{"formula": "tetragonal ZrSiO4", "sg": "No. 141", "case": "P-for-Si substitution (PSi), net spin 1 μB at charge 0 and 0 μB at charge -1, in a metastable form at charge 0", "xc": "HSE", "remark": "one charge is never the lowest (negative U); it has rearranged away from the named sites", "charge-state transition level (-/0) referenced to the VBM [eV]": 4.58, "charge-state transition level (-/0) under the CBM [eV]": 1.88}
{"formula": "4H-SiC", "sg": "P63mc", "case": "P on C's site next to interstitial C, on the quasi-cubic site of C, net spin 0 μB at charge +3 and 1 μB at charge +2, in a metastable form at charge +3", "xc": "r²SCAN", "remark": "it has rearranged away from the named sites; the pair isn't bound at some charges; one charge would lose its carrier to a band; this method missed its lab check", "charge-state transition level (2+/3+) referenced to the VBM [eV]": -0.01, "charge-state transition level (2+/3+) under the CBM [eV]": 2.62}
{"formula": "A-La2O3", "case": "Co at an interstitial site (Co_i)", "xc": "HSE", "remark": "a lower state may be missing; less sure for a partly filled d or f shell; r2SCAN misplaces the host's 4f levels; a charge may not be stable; the host's gap may be too narrow; this method missed its lab check", "charge-state transition level (-/0) referenced to the VBM [eV]": 4.36, "charge-state transition level (-/0) under the CBM [eV]": 0.88, "charge-state transition level (3-/-) referenced to the VBM [eV]": 4.97, "charge-state transition level (3-/-) under the CBM [eV]": 0.27}
{"formula": "MgZnSe2", "sg": "P-4m2", "case": "Au on Mg's site, an ordered alloy", "xc": "r2SCAN+rVV10 with HSE06 band edges + a polaron self-interaction correction", "remark": "spin-orbit coupling matters here, and is left out; less sure for a partly filled d or f shell; the host's gap may be too narrow; this method missed its lab check", "charge-state transition level (-/0) referenced to the VBM [eV]": 1.44, "charge-state transition level (-/0) under the CBM [eV]": 1.50}
{"formula": "W_Hf–V_S complex in free-standing monolayer 1T-HfS2", "xc": "rev-vdW-DF2", "remark": "an unsure charge correction; such values missed their lab check", "charge-state transition level (2-/-) referenced to the VBM [eV]": 1.75, "charge-state transition level (2-/-) under the CBM [eV]": -0.53, "CTL (-1/-2) w.r.t. vacuum [eV]": -4.77}
{"formula": "monoclinic Ga2O3", "case": "Pb-for-Ga substitution (PbGa), on the Ga site with 6 O neighbours at a mean 2.00 Å, net spin 0 μB at charge +1 and 1 μB at charge 0", "xc": "r²SCAN", "remark": "one charge is never the lowest (negative U); this method missed its lab check", "charge-state transition level (0/+) referenced to the VBM [eV]": 2.47, "charge-state transition level (0/+) under the CBM [eV]": 0.55}
{"formula": "bixbyite In2O3", "sg": "No. 206", "case": "H-N pair (H_i–N_O), net spin 1 μB at charge +1 and 0 μB at charge 0, in a metastable form at charge +1", "xc": "HSE", "remark": "one charge is never the lowest (negative U)", "charge-state transition level (0/+) referenced to the VBM [eV]": 0.81, "charge-state transition level (0/+) under the CBM [eV]": 1.80}
{"formula": "triclinic Ge4SeS3", "sg": "No. 2", "case": "K-for-Ge substitution (KGe), an ordered alloy, on the 2i site with 3 S neighbours at a mean 2.44 Å", "xc": "HSE06 + a hydrogenic model with r2SCAN's band mass", "remark": "not checked against measurements", "charge-state transition level (-/0) referenced to the VBM [eV]": 0.04, "charge-state transition level (-/0) under the CBM [eV]": 1.59}
{"formula": "tetragonal rutile SnO2", "case": "Ni-for-Sn substitution (NiSn), in its lowest form at each charge", "xc": "DD-r2SCAN", "remark": "the spin is unsure; not checked against measurements", "charge-state transition level (2-/-) referenced to the VBM [eV]": 2.55, "pressure derivative of the (-1/-2) level position above the valence-band maximum [meV/GPa]": 35, "rate of change with pressure of EC − ET for the (-1/-2) level [meV/GPa]": 19}
{"formula": "cadmium telluride (CdTe)", "case": "Ti-for-Cd substitution (TiCd), in its lowest form at each charge", "xc": "r²SCAN", "remark": "not checked against measurements", "charge-state transition level (0/+) referenced to the VBM [eV]": 0.67, "pressure derivative of the (+1/0) level position above the valence-band maximum [meV/GPa]": -11, "rate of change with pressure of EC − ET for the (+1/0) level [meV/GPa]": 91}
{"formula": "monoclinic indium gallium zinc oxide (InGaZnO4)", "sg": "No. 10", "case": "Si-N pair (SiGa–NO), with its cations ordered, on the O site with 2 Ga + 2 Zn neighbours at a mean 2.03 Å, net spin 1 μB at charge +1 and 0 μB at charge 0", "xc": "HISS", "remark": "this method missed its lab check", "charge-state transition level (0/+) referenced to the VBM [eV]": 2.16, "charge-state transition level (0/+) under the CBM [eV]": 1.89}
{"formula": "theta-Al2O3", "case": "Hf-F pair (HfAl–FO), in its lowest form at each charge", "xc": "HSE", "remark": "not checked against measurements", "charge-state transition level (-/0) referenced to the VBM [eV]": 5.35, "pressure derivative of the (0/-1) level position above the valence-band maximum [meV/GPa]": 11, "rate of change with pressure of EC − ET for the (0/-1) level [meV/GPa]": 35}
{"formula": "alpha-As2Se3", "case": "Pd-for-As substitution (PdAs), on the 4e site with 3 Se neighbours at a mean 2.42 Å", "xc": "HSE", "remark": "less sure for a partly filled d or f shell", "charge-state transition level (0/+) referenced to the VBM [eV]": 0.43, "charge-state transition level (0/+) under the CBM [eV]": 1.60, "charge-state transition level (-/0) referenced to the VBM [eV]": 1.02, "charge-state transition level (-/0) under the CBM [eV]": 1.02}
{"formula": "cuprite Cu2O", "case": "Cl-for-O substitution (ClO), net spin 0 μB at charge +1 and 1 μB at charge 0", "xc": "HISS", "remark": "it has rearranged away from the named sites; one charge is never the lowest (negative U); this method missed its lab check", "charge-state transition level (0/+) referenced to the VBM [eV]": 2.24, "charge-state transition level (0/+) under the CBM [eV]": 0.61}
{"formula": "baddeleyite-type HfO2", "case": "Nb-Ba pair (NbHf–BaHf), in its lowest form at each charge", "xc": "r²SCAN", "remark": "the pair may not be bound; not checked against measurements", "charge-state transition level (3-/2-) referenced to the VBM [eV]": 4.28, "pressure derivative of the (-2/-3) level position above the valence-band maximum [meV/GPa]": 27, "rate of change with pressure of EC − ET for the (-2/-3) level [meV/GPa]": -21}
{"formula": "Si", "case": "Te-C pair (TeSi–CSi), net spin 1 μB at charge +1 and 0 μB at charge 0", "xc": "r²SCAN", "remark": "this method missed its lab check", "charge-state transition level (0/+) referenced to the VBM [eV]": 0.28, "charge-state transition level (0/+) under the CBM [eV]": 0.49}
{"formula": "rhombohedral perovskite LaAlO3", "case": "Mo at an interstitial site (Mo_i)", "xc": "r2SCAN with HSE06 band edges", "remark": "a lower state may be missing; less sure for a partly filled d or f shell; r2SCAN misplaces the host's 4f levels; the host's gap may be too narrow", "charge-state transition level (+/2+) referenced to the VBM [eV]": 3.04, "charge-state transition level (+/2+) under the CBM [eV]": 2.28, "charge-state transition level (0/+) referenced to the VBM [eV]": 3.66, "charge-state transition level (0/+) under the CBM [eV]": 1.66, "charge-state transition level (-/0) referenced to the VBM [eV]": 4.58, "charge-state transition level (-/0) under the CBM [eV]": 0.74}
{"formula": "indium phosphide (InP)", "case": "H-S pair (H_i–S_P), in its lowest form at each charge", "xc": "HSE", "remark": "the pair may not be bound", "charge-state transition level (0/2+) referenced to the VBM [eV]": 0.83, "pressure derivative of the (+2/0) level position above the valence-band maximum [meV/GPa]": -38, "rate of change with pressure of EC − ET for the (+2/0) level [meV/GPa]": 127}
{"formula": "zinc-blende GeSi", "case": "Pd-for-Si substitution (PdSi)", "xc": "HSE", "remark": "less sure for a partly filled d or f shell", "charge-state transition level (0/+) referenced to the VBM [eV]": 0.21, "charge-state transition level (0/+) under the CBM [eV]": 0.88}
{"formula": "tetragonal gallium aluminum antimonide (GaAlSb2)", "sg": "No. 115", "case": "Pt-for-Ga substitution (PtGa), an ordered alloy", "xc": "G0W0@r2SCAN + r2SCAN+rVV10 relaxation energies", "remark": "spin-orbit coupling matters here, and is left out; less sure for a partly filled d or f shell; a charge may not be stable; not converged with the cell's size; not checked against measurements", "charge-state transition level (2-/-) referenced to the VBM [eV]": 1.00}
{"formula": "wurtzite BeO", "sg": "P63mc", "case": "Pb on Be's site", "xc": "DD-RSH-CAM", "remark": "not converged with the cell's size; spin-orbit coupling matters here, and is left out; the host's gap may be too wide", "charge-state transition level (4-/2-) referenced to the VBM [eV]": 10.12, "charge-state transition level (4-/2-) under the CBM [eV]": 1.54}
{"formula": "cubic magnesium zinc selenide (MgZn3Se4)", "sg": "No. 215", "case": "Ta-for-Zn substitution (TaZn), an ordered alloy", "xc": "HSE", "remark": "spin-orbit coupling matters here, and is left out; less sure for a partly filled d or f shell; the host's gap may be too narrow", "charge-state transition level (2+/3+) referenced to the VBM [eV]": 0.51, "charge-state transition level (2+/3+) under the CBM [eV]": 2.13, "charge-state transition level (+/2+) referenced to the VBM [eV]": 1.10, "charge-state transition level (+/2+) under the CBM [eV]": 1.54, "charge-state transition level (0/+) referenced to the VBM [eV]": 2.61, "charge-state transition level (0/+) under the CBM [eV]": 0.03}
{"formula": "β-Si3N4", "sg": "P63/m", "case": "P on Si's site next to P on Si's site, net spin 0 μB at charge 0 and 1 μB at charge -1", "xc": "HSE", "remark": "it has rearranged away from the named sites; one charge is never the lowest (negative U)", "charge-state transition level (-/0) referenced to the VBM [eV]": 4.86, "charge-state transition level (-/0) under the CBM [eV]": 0.91}
{"formula": "cubic Sc2O3", "sg": "Ia-3", "case": "Pd on Sc's site, on the 8a site with 6 O neighbours at a mean 2.12 Å", "xc": "DD-RSH-CAM", "remark": "less sure for a partly filled d or f shell; a charge may not be stable; the host's gap may be too wide", "charge-state transition level (0/+) referenced to the VBM [eV]": 2.92, "charge-state transition level (0/+) under the CBM [eV]": 4.36, "charge-state transition level (-/0) referenced to the VBM [eV]": 3.09, "charge-state transition level (-/0) under the CBM [eV]": 4.18}